Calculated properties

Compound, System, Theory, Remark, Result
gas-phase reaction PH2Et → PH3 + C2H4, -, ωB97M(2)//PBE0-D3(BJ), not checked against measurements, Δ‡H at 298 K (one step) 303.1 kJ/mol
gas-phase reaction Ti(iBu)Cl3 → TiHCl3 + Me2C=CH2, -, PBE0-D3(BJ), not checked against measurements; the saddle lies below the separated products, Δ‡H at 298 K (one step) 113.0 kJ/mol; entropy of activation at 298 K and 1 bar (one step) -10 J/(mol K)
gas-phase abstraction TiCpCl3 + H → TiCpCl2 + HCl, -, r²SCAN-D4//ωB97X-D3(BJ), the same calculation in ωB97M-V missed its lab check on activation energies, activation enthalpy at 298 K relative to the separated reactants on the doublet surface -2.1 kJ/mol
gas-phase conversion of ZrF4 to Zr(NH2NH)F3 via protonolysis by N2H4 with release of HF, -, CCSD(T)//ωB97X-D3(BJ), "the same calculation in ωB97M-V missed its lab check on activation energies; the saddle lies below the separated products; its basis overbinds saddles with such heavy atoms, so the barrier is probably too low", "ΔH‡ (298 K, singlet path, vs. separated reactants) 26.9 kJ/mol"
gas-phase abstraction Ir(EtCp)(cod) + CH3 → Ir(cyclo[CH2CH2CHCHCH2CHCHCH])(EtCp) + CH4, "cod: 1,5-cyclooctadiene", PW6B95-D3(BJ)//ωB97X-D3(BJ), the same calculation in ωB97M-V missed its lab check on activation energies, activation enthalpy at 298 K relative to the separated reactants on the doublet surface 23.2 kJ/mol
gas-phase reaction C6H5NH2 + Si(NH2)4 → NH3 + Si(NH2)3(NHC6H5), second reactant: a molecular model of an amino group; surface modeled: silicon nitride, PBE0-D3(BJ)//ωB97X-D3(BJ), not checked against measurements, "ΔH‡ (298 K, singlet path, vs. separated reactants) 100.5 kJ/mol"
the gas-phase ligand exchange NbBr5 + SiH2Cl2 → NbBr4Cl + SiH2BrCl, -, PW6B95-D3(BJ)//ωB97X-D3(BJ), not checked against measurements, "ΔH‡ (298 K, singlet path, vs. separated reactants) 59.2 kJ/mol"
gas-phase reaction PH2(tBu) + HF → PH(tBu)F + H2, -, ωB97M-V//PBE0-D3(BJ) in PySCF, not checked against measurements; the barrier from the reactants' complex may be much higher, single-step enthalpy barrier at 298 K from separated reactants 233.4 kJ/mol
gas-phase silylation Ru(acac)2(CO)2 + Si2H6 → Ru(SiH3)(acac)(CO)2 + SiH3OC(CH3)(CHC(CH3)(O)), acac: acetylacetonate, ωB97M-V//ωB97X-D3(BJ), "not checked against measurements; part of the path wasn't followed, so the barrier may be higher; a far lower saddle may exist", "ΔH‡ (298 K, singlet path, vs. separated reactants) 126.1 kJ/mol"
the gas-phase protolysis MoO2Br2 + H2O2 → MoO2(OOH)Br + HBr, -, r²SCAN-D4//ωB97X-D3(BJ), the same calculation in ωB97M-V missed its lab check on activation energies, "ΔH‡ (298 K, singlet path, vs. separated reactants) 20.8 kJ/mol"
gas-phase reaction SiMe3Cl + NH3 → SiMe2Cl(NH2) + CH4, -, PBE0-D3(BJ), not checked against measurements; the barrier from the reactants' complex may be much higher, "single-step enthalpy barrier at 298 K from separated reactants 212.5 kJ/mol; entropy of activation at 298 K and 1 bar (elementary step, from separated reactants) -145 J/(mol K)"
"MoCl5 + SiH2Cl2 → Mo(SiHCl2)Cl4 + HCl (silylation, gas phase)", -, ωB97M-V//ωB97X-D3(BJ) (ωB97X-V for some structures), not checked against measurements, activation enthalpy at 298 K relative to the separated reactants on the doublet surface 90.1 kJ/mol